rev-vdW-DF2 predicts that the dissociation of adsorbed Hf(N(CH3)2)(NH2) into adsorbed Hf(NH2) and adsorbed N(CH3)2 on Hf/N-terminated HfN(100) has a Hf-N separation at the saddle point for the dissociating bond of 3.27 Å, a ν_imag of the transition state (magnitude, slab frozen) of 98 cm^-1, a q_ads(TS), net Bader charge of -0.54 e and an E_ZPE(TS) − E_ZPE(IS) of -0.06 eV.